Calculated properties

AlSbTe3 (P21/m) was studied in r2SCAN+rVV10 (remark: elastically unstable), where its 11 component of the elastic stiffness tensor in Voigt notation equals 36.0 GPa, its 12 component of the elastic stiffness tensor in Voigt notation equals 9.0 GPa, its 13 component of the elastic stiffness tensor in Voigt notation equals 7.7 GPa, its 22 component of the elastic stiffness tensor in Voigt notation equals 58.9 GPa, its 23 component of the elastic stiffness tensor in Voigt notation equals 10.9 GPa and its 33 component of the elastic stiffness tensor in Voigt notation equals 39.1 GPa. Rb2ThB2O6 (#166) was studied in r2SCAN, where its B 2p PDOS per atom integrated over occupied states equals 1.0, its occupied B 2p band center relative to the valence band maximum equals -4.09 eV, its O 2p PDOS per atom integrated over occupied states equals 4.9 and its occupied O 2p band center relative to the valence band maximum equals -2.49 eV. SnSr4O6 (#167) was studied in r2SCAN, where its average QTAIM atomic volume of Sr equals 16.9 Å^3, its average QTAIM atomic volume of Sn equals 9.9 Å^3 and its average QTAIM atomic volume of O equals 15.4 Å^3. Within r2SCAN, Sn4CuRu (#140) is found to have a Ru 4d PDOS per atom integrated over occupied states of 7.6, a centroid of the occupied Ru 4d PDOS (EF = 0) of -2.27 eV, a Cu 3d PDOS per atom integrated over occupied states of 9.8, a centroid of the occupied Cu 3d PDOS (EF = 0) of -2.95 eV, a Sn 5s PDOS per atom integrated over occupied states of 1.4 and a centroid of the occupied Sn 5s PDOS (EF = 0) of -7.28 eV. Within r2SCAN+rVV10, InYS3 (#40) is found to have an average QTAIM atomic volume of Y of 14.5 Å^3, an average QTAIM atomic volume of In of 19.0 Å^3 and an average QTAIM atomic volume of S of 32.9 Å^3. Within r2SCAN, Pt2ScGe (#194) is found to have a mean interband ε″ (800–2500 nm) of 22. Zn4P6N12Te (#217) was studied in r2SCAN, where its bulk modulus of elasticity equals 167 GPa. Within r2SCAN+rVV10, ScKCs2Br6 (#225) is found to have an average QTAIM atomic volume of Cs of 42.6 Å^3, an average QTAIM atomic volume of K of 19.1 Å^3, an average QTAIM atomic volume of Sc of 10.1 Å^3 and an average QTAIM atomic volume of Br of 41.9 Å^3. Within r2SCAN, VRhKS3 (#11) is found to have a magnetic moment per atom of 0.00 μ_B/atom. Within r2SCAN+rVV10, ScAgBaSe3 (#11) is found to have a 11 component of the elastic stiffness tensor in Voigt notation of 59.7 GPa, a 12 component of the elastic stiffness tensor in Voigt notation of 31.9 GPa, a 13 component of the elastic stiffness tensor in Voigt notation of 40.1 GPa, a 22 component of the elastic stiffness tensor in Voigt notation of 102 GPa, a 23 component of the elastic stiffness tensor in Voigt notation of 37.3 GPa and a 33 component of the elastic stiffness tensor in Voigt notation of 87.8 GPa. Within r2SCAN+U, MnNa2GeF6 (#146) is found to have an average QTAIM atomic volume of Na of 8.4 Å^3, an average QTAIM atomic volume of Mn of 10.6 Å^3, an average QTAIM atomic volume of Ge of 15.0 Å^3 and an average QTAIM atomic volume of F of 15.6 Å^3. Within r2SCAN shifted to the HSE06 gap, Li5PS4F2 (#38) is found to have a long-wavelength limit of the optical refractive index n∞ of 2.03, an electronic dielectric constant of 4.13, a n at 589 nm of 2.10, a static electronic birefringence of 0.008, a refractive-index anisotropy at 589 nm of 0.010 and a reciprocal dispersive power of 21. WO(P2O7) (Pnma) was studied in r2SCAN+rVV10 shifted to the HSE06 gap, where its long-wavelength limit of the optical refractive index n∞ equals 1.83, its electronic dielectric constant equals 3.36, its n at 589 nm equals 1.87, its static electronic birefringence equals 0.071, its refractive-index anisotropy at 589 nm equals 0.069 and its reciprocal dispersive power equals 27. Ba2SrP2O8 (#166) was studied in r2SCAN shifted to the HSE06 gap, where its long-wavelength limit of the optical refractive index n∞ equals 1.73, its electronic dielectric constant equals 2.99, its n at 589 nm equals 1.75, its static electronic birefringence equals 0.002, its refractive-index anisotropy at 589 nm equals 0.002 and its reciprocal dispersive power equals 68. Within r2SCAN, NiCoAs (#38) is found to have a largest local spin moment inside an integration sphere of 1.39 Bohr magnetons. Within r2SCAN, YZnAl4 (Cmcm) is found to have a plasma frequency of 4.55 eV, a Fermi-surface rms average of vF of 6.35 ×10⁵ m/s, a λ × ρ0 of 16.0 ×10⁻¹⁶ Ω m², a minimum plasma energy ħω_p of 4.07 eV, a plasma frequency along the direction where it is highest of 4.82 eV and a ρλ along the most favorable axis of 14.1 ×10⁻¹⁶ Ω m². Within r2SCAN, Al2Pd4Sc3 (#164) is found to have a Sc 3d projected DOS at the Fermi level (states/eV per Sc atom) of 0.79, a Pd 4d projected DOS at the Fermi level (states/eV per Pd atom) of 0.27 and an Al 3p projected DOS at the Fermi level (states/eV per Al atom) of 0.59. Within r2SCAN, Ag4Al (P213) is found to have a mean Bader effective charge QB of Ag of -0.32 e and a mean Bader effective charge QB of Al of 1.28 e. Within r2SCAN, CaSrSi2 (#26) is found to have an optical reflectivity R at 450 nm of 36 %, an optical reflectivity R at 550 nm of 46 %, an optical reflectivity R at 633 nm of 42 % and an optical reflectivity R at 650 nm of 40 %. ULiRbCl5 (#15) was studied in r2SCAN+U, where its energy above hull (E_hull) equals 51 meV atom⁻¹ and its calculated density equals 3.24 g cm⁻³. LiNaO (#129) was studied in r2SCAN shifted to the HSE06 gap, where its index of refraction at 589 nm for light polarized perpendicular to the c-axis equals 1.63 and its RI at 589 nm (along c) equals 1.66. Al5V4 (#12) was studied in r2SCAN, where its V 3d projected DOS at the Fermi level (states/eV per V atom) equals 0.56 and its Al 3p projected DOS at the Fermi level (states/eV per Al atom) equals 0.16. Within r2SCAN, Ag2ScLa (#123) is found to have an interband ε2 at 0.5 eV of 81, an interband ε2 at 0.75 eV of 53, an interband ε2 at 1 eV of 23, an interband ε2 at 1.25 eV of 14, an interband ε2 at 1.5 eV of 14 and an interband ε2 at 2 eV of 11. Within r2SCAN+rVV10, Mg2I3Br (C2/m) is found to have an energy above hull (E_hull) of 12 meV atom⁻¹, a cohesive energy per atom of 2.91 eV per atom, a calculated density of 4.28 g cm⁻³ and a formation enthalpy with spin-orbit coupling of -1.318 eV per atom. Within r2SCAN, Nb2Rh6B (Fm-3m) is found to have a nearest-neighbour Rh–B distance of 2.04 Å and a nearest-neighbour Nb–Rh distance of 2.80 Å. LaMnN2 (Pmmn) was studied in r2SCAN, where its zz component of the La electric-field-gradient tensor in its principal axis system equals 4.51 ×10²¹ V/m², its La quadrupolar asymmetry parameter ηQ equals 0.30, its magnitude of CQ(La) equals 22.5 MHz, its highest nuclear quadrupole resonance frequency of lanthanum equals 4.77 MHz, its zz component of the Mn electric-field-gradient tensor in its principal axis system equals -2.23 ×10²¹ V/m² and its Mn quadrupolar asymmetry parameter ηQ equals 0.22. Au2Li (#63) was studied in r2SCAN, where its Au 5d projected DOS at the Fermi level (states/eV per Au atom) equals 0.054. Within HSE06, BeGeCl4 (#63) is found to have a calculated direct gap Eg^dir of 4.96 eV and a calculated band-gap energy (incl. SOC) of 4.89 eV. Within r2SCAN, SnAg2F6 (#136) is found to have a zz component of the Ag electric-field-gradient tensor in its principal axis system of -2.07 ×10²¹ V/m², an Ag quadrupolar asymmetry parameter ηQ of 0.93, a zz component of the Sn electric-field-gradient tensor in its principal axis system of 2.32 ×10²¹ V/m² and a Sn quadrupolar asymmetry parameter ηQ of 0.24. Within r2SCAN, BaSrHg4 (P6/mmm) is found to have a shortest Hg–Hg bond length of 2.94 Å, a nearest-neighbour Sr–Hg distance of 3.48 Å and a nearest-neighbour Ba–Hg distance of 3.68 Å. Ru2Ba3O7 (#139) was studied in r2SCAN, where its interband ε2 at 0.5 eV equals 3.2, its interband ε2 at 0.75 eV equals 8.5, its interband ε2 at 1 eV equals 12, its interband ε2 at 1.25 eV equals 1.3, its interband ε2 at 1.5 eV equals 0.23 and its interband ε2 at 2 eV equals 0.38. Within r2SCAN+rVV10 shifted to the HSE06 gap, MnTe (#11) is found to have a long-wavelength limit of the optical refractive index n∞ of 2.89, an electronic dielectric constant of 8.36, a n at 589 nm of 3.47, a static electronic birefringence of 0.232, a refractive-index anisotropy at 589 nm of 0.501 and an energy at which direct absorption first reaches 1 per micrometre of 1.88 eV. When MnTe (P63/mmc) is measured, the refractive index is 3.26 (at 589 nm). When MnTe (hexagonal, P63/mmc) is measured, the electronic permittivity is 11.5 (single crystal, 300 K, unpolarised light, Kramers-Kronig of IR reflectance).